Within r²SCAN, potassium rubidium silver bromide (KRb5Ag2Br4) (space group C2/m) (uniaxially strained by -0.75% along [100]) (remark: doubtful) is found to have a hole mass (harmonic mean over directions) of 1.569 m_e. Within LDA, Pb3Si4C2Ge5 (space group R3m) is found to have a formation energy of 0.6 eV per atom. Within PET-MAD-S 1.6 (machine-learned potential), La5LuSb6 (space group C2/m) is found to have a bulk modulus of 49 GPa. lanthanum aluminum fluoride (LaAlF6) (space group Fm-3m) (uniaxially strained by -2% along [110]) was studied in HSE06, where its calculated smallest direct gap equals 9.261 eV, its energy relative to the unstrained cell equals 1.094 meV/atom and its uniaxial stress, positive in tension equals -0.971 GPa.